Computed values

Cd₂MgS₃ [Cmc2₁, orthorhombic] | Boltzmann transport at a constant relaxation time (r2SCAN's bands fitted to HSE06's, with spin-orbit coupling) | n-type power factor anisotropy at 600 K (best-axis peak over worst-axis value at the same doping): 1.1 | ratio of the maximum p-type power factor along the best axis to the worst-axis power factor at the same carrier concentration and 600 K: 1.3 | Nv*K* at 600 K for a hole density of 10²¹ cm⁻³: 2.2
SnLaSbO₆ [P312, trigonal] | r2SCAN meta-GGA | average volume per atom: 14.3 Å³ per atom